We ran DFT-r2SCAN on an O vacancy with added S near the interface of orthorhombic Hf0.5Zr0.5O2(100) on amorphous SiO2 (0.7 Å into the orthorhombic Hf0.5Zr0.5O2 from interface 1) (remark: one site in one model; a metastable level in HSE06; includes a wider rearrangement of the stack; the same calculation in HSE06 missed its lab check) and found that its transition level above valence band of orthorhombic Hf0.5Zr0.5O2 (+4/+3) is 1.27 eV and its transition level above valence band of orthorhombic Hf0.5Zr0.5O2 (+3/+2) is 0.72 eV.
When an O vacancy near the interface of orthorhombic Hf0.5Zr0.5O2(100) on amorphous Al2O3 (1.3 Å into the amorphous Al2O3 from interface 1, at a site bonded to 3 Al) is calculated with DFT-r2SCAN (remark: one site in one model; a metastable level in HSE06; the same calculation in HSE06 missed its lab check), the transition level above valence band of orthorhombic Hf0.5Zr0.5O2 (+1/0) is 2.65 eV.